Calculated properties

hemusite (MoSnCu₆S₈), applied [110]–[001] shear of +1.8% | SG4 | direction-averaged hole mass m_h (harmonic mean): 0.498 mₑ
ZnBa₂S₃ (Pnma), biaxially strained by +1.6% in the (001) plane | optB88-vdW | direction-averaged hole mass m_h (harmonic mean): 0.712 mₑ
HfLi₂Na₂S₂O₂ (C2/m) | SCAN | direction-averaged hole mass m_h (harmonic mean): 0.665 mₑ
GdBa₂SbO₆ double perovskite | GAM (remark: doubtful) | direction-averaged hole mass m_h (harmonic mean): 1.467 mₑ
Ga4Al4P5As3 (Pmm2) | mBJ | direction-averaged hole mass m_h (harmonic mean): 0.333 mₑ | optical transition energy (median): 5.131 eV
AgRuF₆ (P3̄1c), at p = 5 GPa | DFT-r2SCAN (remark: doubtful) | direction-averaged hole mass m_h (harmonic mean): 1.742 mₑ
β-cristobalite SiO₂ (I4̄2d), applied [100]–[001] shear of +2.25% | DFT (LDA) (remark: doubtful) | direction-averaged hole mass m_h (harmonic mean): 2.420 mₑ
Sn₂SrSe₃ (Immm) | DFT-PBEsol | direction-averaged hole mass m_h (harmonic mean): 0.126 mₑ
C₁₀HgMn₂O₁₀ (P1̄), at p = 4.5 GPa | rev-vdW-DF2 | direction-averaged hole mass m_h (harmonic mean): 2.746 mₑ
CsBrF₆ (R3̄m), under uniaxial strain of +3% in the [0001] direction, other dimensions fixed | DFT-r2SCAN (remark: doubtful) | direction-averaged hole mass m_h (harmonic mean): 5.854 mₑ
ScGaIn₄N₆ (Pmm2) | v2-sregTM | direction-averaged hole mass m_h (harmonic mean): 0.252 mₑ
Al2SnSe (I-42d) | LAK (remark: doubtful) | direction-averaged hole mass m_h (harmonic mean): 0.397 mₑ
C₃H₅NS₂ (P1̄), at p = 6 GPa | r2SCAN+D3(BJ) | direction-averaged hole mass m_h (harmonic mean): 0.905 mₑ
ZnMg₅Se₃Te₃ (P3m1), biaxially strained by +0.75% in the (112̄0) plane | DFT-r2SCAN | direction-averaged hole mass m_h (harmonic mean): 0.407 mₑ | strain energy E_s: 0.712 meV atom⁻¹ | average in-plane stress (tensile positive): 0.546 GPa
C₆H₁₇SbN₂O₅ (P1̄), at the lattice parameters of C₆H₁₇AsN₂O₅ | rVV10 (remark: doubtful) | direction-averaged hole mass m_h (harmonic mean): 8.287 mₑ
C₄HN₅ (P2₁/c), biaxially strained by +2.4% in the (010) plane | rVV10 (remark: doubtful) | direction-averaged hole mass m_h (harmonic mean): 6.667 mₑ
Ba4MgO5 (I4/m) | rSCAN (remark: doubtful) | direction-averaged hole mass m_h (harmonic mean): 1.006 mₑ
C₂H₄N₂O₂ (P2₁/c), at p = 6 GPa | LAK | direction-averaged hole mass m_h (harmonic mean): 2.408 mₑ
In₂Al₂BaO₇ (P6₃/m), at p = 4.5 GPa | DFT-HSE06 (remark: doubtful) | direction-averaged hole mass m_h (harmonic mean): 1.813 mₑ
LiScHf2O6 (R3) | DFT-HSE06 (remark: doubtful) | direction-averaged hole mass m_h (harmonic mean): 2.091 mₑ
GaAlIn₃P₂As₃ (Pm), under uniaxial strain of -2.4% in the [001] direction, other dimensions fixed | DFT-PBEsol | direction-averaged hole mass m_h (harmonic mean): 0.107 mₑ | strain energy E_s: 5.902 meV atom⁻¹ | axial stress under uniaxial loading (tensile positive): -3.141 GPa
HgRb₂Cs₂Sb₂ (R3̄m) | DFT-r2SCAN | direction-averaged hole mass m_h (harmonic mean): 1.274 mₑ
K2SI3Br3 (Fmm2), +1.6% biaxial strain in the (001) plane | DFT-HSE06 (remark: doubtful) | direction-averaged hole mass m_h (harmonic mean): 0.859 mₑ
BTe (Fmm2), applied [010]–[100] shear of +2.25% | DFT (LDA) (remark: doubtful) | direction-averaged hole mass m_h (harmonic mean): 0.285 mₑ
NbTaLa₂N₄O₂ (Pm) | LAK (remark: doubtful) | direction-averaged hole mass m_h (harmonic mean): 1.532 mₑ
S (P-1), at 1.5 GPa | PBEsol+D3 | direction-averaged hole mass m_h (harmonic mean): 2.245 mₑ
CuLi₃I₄ (Amm2) | DFT-PBEsol | direction-averaged hole mass m_h (harmonic mean): 0.900 mₑ | modulus of rigidity (Hill average): 6.19 GPa | E_VRH: 16.89 GPa | Poisson's ratio (Voigt–Reuss–Hill average): 0.364 | aggregate compressional wave velocity V_P: 2.661 km/s
C₆H₁₈N₈O₆S₂ (P1̄), biaxially strained by -3.6% in the (001) plane | rVV10 (remark: doubtful) | direction-averaged hole mass m_h (harmonic mean): 5.569 mₑ
Sn₃Cl₄Br₂ (P3̄m1) | GLLB-SC | direction-averaged hole mass m_h (harmonic mean): 1.977 mₑ
C₆H₅N₃OTe (P2₁), at p = 6 GPa | r2SCAN+D3(BJ) | direction-averaged hole mass m_h (harmonic mean): 1.930 mₑ
Cs₆TeSO₈F₂ (F4̄3m), biaxially strained by +1.5% in the (111) plane | DFT-PBEsol (remark: doubtful) | direction-averaged hole mass m_h (harmonic mean): 3.725 mₑ
Ba₂GeSe₄ (P2₁/m), (100) plane strained biaxially by +3%, remaining dimensions unchanged | DFT-PBEsol | direction-averaged hole mass m_h (harmonic mean): 0.433 mₑ | strain energy E_s: 10.99 meV atom⁻¹ | average in-plane stress (tensile positive): 1.849 GPa